the reaction Mo(CH2CHCHCH2)* → Mo(CH2CHCHCH)* + H* on Mo(110) | harmonic transition-state theory on rev-vdW-DF2 (remark: this method missed its lab check on barriers) | 200 °C forward rate constant, log10(k/s⁻¹): 6.9 | 300 °C forward rate constant, log10(k/s⁻¹): 8.0 | 400 °C forward rate constant, log10(k/s⁻¹): 8.9 | log10 of the backward rate constant in site⁻¹ s⁻¹ at 300 °C and unit coverages: 3.8
*Rh(CH2CHCH2)(CO)2 + *O → *Rh(CO)2 + *CH2CHCH2O on Rh(111) | harmonic transition-state theory on r2SCAN+rVV10//rev-vdW-DF2 (remark: the same calculation in rev-vdW-DF2 missed its lab check on barriers; the saddle is only one stage's, and another may be higher; DFT didn't follow the whole path; the slab's lower magnetic state isn't used) | log10 of the forward rate constant in site⁻¹ s⁻¹ at 200 °C and unit coverages: -4.9 | log10 of the forward rate constant in site⁻¹ s⁻¹ at 300 °C and unit coverages: -1.7 | log10 of the forward rate constant in site⁻¹ s⁻¹ at 400 °C and unit coverages: 0.5 | log10 of the backward rate constant in site⁻¹ s⁻¹ at 300 °C and unit coverages: 3.3
surface dissociation step SiICH2CHCH2* + * → SiCH2CHCH2* + I* on Ni/Si-terminated NiSi(111) | harmonic transition-state theory on r2SCAN+rVV10//rev-vdW-DF2 (remark: the same calculation in rev-vdW-DF2 missed its lab check on barriers; the surface itself rearranges; the saddle has no imaginary mode on a rigid slab) | 200 °C forward rate constant, log10(k/s⁻¹): 12.1 | 300 °C forward rate constant, log10(k/s⁻¹): 12.2 | 400 °C forward rate constant, log10(k/s⁻¹): 12.2
the reaction CH2CHCH* + O* → CH2CCH* + OH* on Cu(111) | harmonic transition-state theory on RPBE//rev-vdW-DF2 | log10 of the forward rate constant in site⁻¹ s⁻¹ at 200 °C and unit coverages: 3.4 | log10 of the forward rate constant in site⁻¹ s⁻¹ at 300 °C and unit coverages: 5.2 | log10 of the forward rate constant in site⁻¹ s⁻¹ at 400 °C and unit coverages: 6.5 | log10 of the backward rate constant in site⁻¹ s⁻¹ at 300 °C and unit coverages: 2.4
W–OH bond cleavage in adsorbed W(OH), giving W* + OH*, on W(110) | harmonic transition-state theory on rev-vdW-DF2 (remark: this method missed its lab check on barriers) | 200 °C forward rate constant, log10(k/s⁻¹): 2.9 | 300 °C forward rate constant, log10(k/s⁻¹): 4.5 | 400 °C forward rate constant, log10(k/s⁻¹): 5.6 | log10 of the backward rate constant in site⁻¹ s⁻¹ at 300 °C and unit coverages: 6.8
Ti(CH3CH(CH2)CH3)F3* + H* → TiF3* + CH3CH(CH3)CH3* on the Al-terminated Al3Ti(110) surface | harmonic transition-state theory on rev-vdW-DF2 (remark: this method missed its lab check on barriers) | log10 of the forward rate constant in site⁻¹ s⁻¹ at 200 °C and unit coverages: 5.3 | log10 of the forward rate constant in site⁻¹ s⁻¹ at 300 °C and unit coverages: 6.7 | log10 of the forward rate constant in site⁻¹ s⁻¹ at 400 °C and unit coverages: 7.8 | log10 of the backward rate constant in site⁻¹ s⁻¹ at 300 °C and unit coverages: 6.0
SiH3* ⟶ SiH2* + H* at the Si-terminated (011) facet of RhSi (MnP structure type, lattice constants b < a < c) | harmonic transition-state theory on r2SCAN+rVV10//rev-vdW-DF2 (remark: the same calculation in rev-vdW-DF2 missed its lab check on barriers) | 200 °C forward rate constant, log10(k/s⁻¹): 11.1 | 300 °C forward rate constant, log10(k/s⁻¹): 11.4 | 400 °C forward rate constant, log10(k/s⁻¹): 11.7 | log10 of the backward rate constant in site⁻¹ s⁻¹ at 300 °C and unit coverages: 10.2
decomposition of Al(CH3CH(CH2)CH3)2F* to Al(CH3CH(CH2)CH3)F* and CH3CH(CH2)CH3* on the Al/Rh-terminated (110) surface of RhAl | harmonic transition-state theory on optB88-vdW//rev-vdW-DF2 (remark: the same calculation in rev-vdW-DF2 missed its lab check on barriers) | 200 °C forward rate constant, log10(k/s⁻¹): 7.4 | 300 °C forward rate constant, log10(k/s⁻¹): 8.4 | 400 °C forward rate constant, log10(k/s⁻¹): 9.1 | log10 of the backward rate constant in site⁻¹ s⁻¹ at 300 °C and unit coverages: 8.2 | log10 γ at 300 °C, γ = reaction probability per gas-surface collision: 0.0
surface dissociation step CH2NCH2* + * → CH2NCH* + H* on Al/Co-terminated CoAl(110) | harmonic transition-state theory on RPBE//rev-vdW-DF2 | 200 °C forward rate constant, log10(k/s⁻¹): 7.7 | 300 °C forward rate constant, log10(k/s⁻¹): 8.7 | 400 °C forward rate constant, log10(k/s⁻¹): 9.3 | log10 of the backward rate constant in site⁻¹ s⁻¹ at 300 °C and unit coverages: 6.2
the reaction AlClI* → AlI* + Cl* on Al-terminated Al3Ta(110) | harmonic transition-state theory on rev-vdW-DF2 (remark: this method missed its lab check on barriers) | 200 °C forward rate constant, log10(k/s⁻¹): 7.1 | 300 °C forward rate constant, log10(k/s⁻¹): 8.0 | 400 °C forward rate constant, log10(k/s⁻¹): 8.7
reaction Co(iPr-amd)2* → Co(CH3CH(CH3)NC(CH3)NC(CH3)CH3)(iPr-amd)* + H* on Co/Si-terminated CoSi(100), iPr-amd: N,N'-diisopropylacetamidinate | harmonic transition-state theory on r2SCAN+rVV10//rev-vdW-DF2 (remark: the same calculation in rev-vdW-DF2 missed its lab check on barriers; the energy of spin polarization is rev-vdW-DF2's; close to its periodic image, so may depend on the cell's size; may be bound too weakly, as this method favours another spin; the slab's lower magnetic state isn't used) | 200 °C forward rate constant, log10(k/s⁻¹): 5.4 | 300 °C forward rate constant, log10(k/s⁻¹): 6.7 | 400 °C forward rate constant, log10(k/s⁻¹): 7.6
reaction Ru(EtCp)(dmpd)* → Ru(EtCp)* + dmpd* on Ru(0001) precovered with 1.3 dmpd per nm², 1.59 nm² cell, dmpd: 2,4-dimethylpentadienyl | harmonic transition-state theory on rev-vdW-DF2 (remark: this method missed its lab check on clean surfaces' barriers; only an estimate, as no saddle converged; may be too fast, as any rise to the separated fragments isn't counted) | 200 °C forward rate constant, log10(k/s⁻¹): 1.8 | 300 °C forward rate constant, log10(k/s⁻¹): 3.5 | 400 °C forward rate constant, log10(k/s⁻¹): 4.7
the reaction CHNH* → CH* + NH* on Hf/N-terminated HfN(100) | harmonic transition-state theory on optB88-vdW//rev-vdW-DF2 (remark: the same calculation in rev-vdW-DF2 missed its lab check on barriers; the program warned about an electronic state; a much lower path may exist) | 200 °C forward rate constant, log10(k/s⁻¹): -9.0 | 300 °C forward rate constant, log10(k/s⁻¹): -5.2 | 400 °C forward rate constant, log10(k/s⁻¹): -2.4 | log10 of the backward rate constant in site⁻¹ s⁻¹ at 300 °C and unit coverages: 2.5
the reaction NiCl2* + Si* → NiCl* + SiCl* on Ni-terminated δ-Ni2Si(100) (axes b < a < c) | harmonic transition-state theory on optB88-vdW//rev-vdW-DF2 (remark: the same calculation in rev-vdW-DF2 missed its lab check on barriers; the surface itself rearranges; the saddle is only one stage's, and another may be higher; DFT didn't follow the whole path) | log10 of the forward rate constant in site⁻¹ s⁻¹ at 200 °C and unit coverages: 10.0 | log10 of the forward rate constant in site⁻¹ s⁻¹ at 300 °C and unit coverages: 10.5 | log10 of the forward rate constant in site⁻¹ s⁻¹ at 400 °C and unit coverages: 10.8
the reaction chain-C6* → CCCC* + C2* on Si-terminated NbSi2(10-12), chain-C6: a chain of bare carbon atoms | harmonic transition-state theory on rev-vdW-DF2 (remark: this method missed its lab check on barriers) | 200 °C forward rate constant, log10(k/s⁻¹): 4.1 | 300 °C forward rate constant, log10(k/s⁻¹): 5.8 | 400 °C forward rate constant, log10(k/s⁻¹): 7.0 | log10 of the backward rate constant in site⁻¹ s⁻¹ at 300 °C and unit coverages: 4.9
CH3CHCH* → CH3CCH* + H* step on the Si-terminated PtSi(011) slab (axes b < a < c) | harmonic transition-state theory on rev-vdW-DF2 (remark: this method missed its lab check on barriers) | 200 °C forward rate constant, log10(k/s⁻¹): -1.9 | 300 °C forward rate constant, log10(k/s⁻¹): 0.5 | 400 °C forward rate constant, log10(k/s⁻¹): 2.2 | log10 of the backward rate constant in site⁻¹ s⁻¹ at 300 °C and unit coverages: 0.1